Calculated properties

A neutral vacancy on the N sublattice in CrN (space group #139) (32 atoms per supercell) was studied in DFT (LDA), where its density of states within about 0.4 eV of the Fermi level equals 0.864 states/eV per atom, its spin polarisation near the Fermi level equals 4.70 %, its net spin moment of the cell equals 1.983 μB and its largest spin moment on one atom equals 1.597 μB.

RhCo4 (space group #71) was studied in DFT-PBEsol, where its density of states within about 0.4 eV of the Fermi level equals 1.295 states/eV per atom, its spin polarisation near the Fermi level equals -36.95 % and its largest spin moment on one atom equals 1.684 μB.

Within DFT-r2SCAN, a neutral Ir vacancy in L12 TaIr3 (space group Pm-3m) (32-atom cell) is found to have a density of states within about 0.4 eV of the Fermi level of 0.443 states/eV per atom.

Within r²SCAN+rVV10, Br substituting for Te (next to 2 Pt and 1 Zr) in ZrPtS2Te2 (space group Pm) (1 in 8) is found to have a density of states within about 0.4 eV of the Fermi level of 0.239 states/eV per atom.

Within optB86b-vdW, a neutral vacancy on the Te sublattice (next to 3 W) in TaW3S6Te2 (space group #156) (36 atoms per supercell) (remark: doubtful) is found to have a density of states within about 0.4 eV of the Fermi level of 0.269 states/eV per atom.

LaNiSi (space group I41md) (under -1.5% of biaxial strain in the (001) plane (on the ordered crystal's own axes)) was studied in r²SCAN+rVV10, where its density of states within about 0.4 eV of the Fermi level equals 0.710 states/eV per atom.

Sn-site Bi in Cs4Au7Sn2 (space group #166) (1 out of 4) was studied in DFT-r2SCAN, where its density of states within about 0.4 eV of the Fermi level equals 0.288 states/eV per atom.

Te-site I in TeS3 (space group #229) (1 out of 8) was studied in DFT (LDA), where its density of states within about 0.4 eV of the Fermi level equals 0.583 states/eV per atom.

Within GFN1-xTB (tight binding), Nb2WMoSe8 (space group #25) (remark: doubtful: it relaxed to a cell whose proportions differ from the given one's by over 8%) is found to have a density of states within about 0.4 eV of the Fermi level of 0.566 states/eV per atom.

Within DFT-PBE, a neutral Co antisite on the Si site (next to 4 Ni) in CoNi2Si6 (space group #164) (36 atoms per supercell) (remark: doubtful) is found to have a density of states within about 0.4 eV of the Fermi level of 0.331 states/eV per atom.

W (space group Im-3m) was studied in DFT-PBEsol, where its density of states within about 0.4 eV of the Fermi level equals 0.465 states/eV per atom.

Bi substituting for Sb in Hf6NiSb2 (space group P-62m) (25% Bi) was studied in PW91, where its density of states within about 0.4 eV of the Fermi level equals 0.627 states/eV per atom.

Within DFT-PBE, Ir-site Bi in honeycomb Na2IrO3 (16.7% Bi doping) is found to have a density of states within about 0.4 eV of the Fermi level of 0.427 states/eV per atom, a spin polarisation near the Fermi level of -33.44 %, a net spin moment of the cell of 3.923 μB and a largest spin moment on one atom of 0.628 μB.

Within DFT-PBEsol, a neutral vacancy on the Si sublattice in NiCuSi (space group #216) (24 atoms per supercell) is found to have a density of states within about 0.4 eV of the Fermi level of 0.537 states/eV per atom.

The neutral Li interstitial in SnPtSSe3 (space group #156) (24 atoms per supercell) was studied in optB88-vdW, where its density of states within about 0.4 eV of the Fermi level equals 0.221 states/eV per atom.

Within DFT-r2SCAN, W5Mo2C7 (space group Cm) is found to have a density of states within about 0.4 eV of the Fermi level of 0.160 states/eV per atom.

Within DFT-r2SCAN, Ta2CP (space group #123) is found to have a density of states within about 0.4 eV of the Fermi level of 0.430 states/eV per atom.

A neutral N vacancy (site 2 of 2) in Zr4CN3 (space group P4/mmm) (under +2.4% of biaxial strain in the (001) plane, 32-atom cell) was studied in DFT-PBE, where its density of states within about 0.4 eV of the Fermi level equals 0.307 states/eV per atom.

Within PBE+D3(BJ), a neutral Se-on-Te antisite (site 1 of 3) in NbSeTe (space group Cm) (27-atom cell) is found to have a density of states within about 0.4 eV of the Fermi level of 0.429 states/eV per atom.

N-site O in TaNbN2 (space group #187) (1 out of 24) was studied in DFT-PBEsol, where its density of states within about 0.4 eV of the Fermi level equals 0.172 states/eV per atom.

Within GFN1-xTB (tight binding), Si-site Al in Si4Ge3C (space group #215) (1 out of 16) is found to have a density of states within about 0.4 eV of the Fermi level of 0.265 states/eV per atom.

Within DFT-PBEsol, Ag3Pd (space group Pm-3m) is found to have a density of states within about 0.4 eV of the Fermi level of 0.283 states/eV per atom.

Within WC, VCo3N (space group #221) is found to have a density of states within about 0.4 eV of the Fermi level of 1.133 states/eV per atom, a spin polarisation near the Fermi level of 30.31 % and a largest spin moment on one atom of 1.225 μB.

Within DFT-PBE, As-site P in Hf3As2S3 (space group #189) (1 out of 6) is found to have a density of states within about 0.4 eV of the Fermi level of 0.176 states/eV per atom.

Si-site Bi in NiSi2 (space group #225) (12.5% Bi doping) was studied in DFT-PBE, where its density of states within about 0.4 eV of the Fermi level equals 0.368 states/eV per atom.

Ga3Al3N5P (space group #156) was studied in PBEsol+D3(BJ), where its density of states within about 0.4 eV of the Fermi level equals 0.057 states/eV per atom.

Within revPBE+D3(BJ), Al-site Sn in SrAl2Si2 (space group #164) (1 out of 12) is found to have a density of states within about 0.4 eV of the Fermi level of 0.155 states/eV per atom.

Hf3Si2 (space group #127) was studied in DFT-PBEsol, where its density of states within about 0.4 eV of the Fermi level equals 0.654 states/eV per atom.

A15 Nb3Ga (space group Pm-3n) was studied in DFT-PBEsol, where its density of states within about 0.4 eV of the Fermi level equals 1.273 states/eV per atom.

Within DFT-PBEsol, a neutral Al vacancy in V2AlC MAX phase (space group P63/mmc) (32-atom cell) is found to have a density of states within about 0.4 eV of the Fermi level of 0.623 states/eV per atom.

Within DFT-PBEsol, SnGeSi (space group #164) is found to have a density of states within about 0.4 eV of the Fermi level of 0.093 states/eV per atom.

Within DFT (LDA), InVC2 (space group #156) is found to have a density of states within about 0.4 eV of the Fermi level of 0.372 states/eV per atom.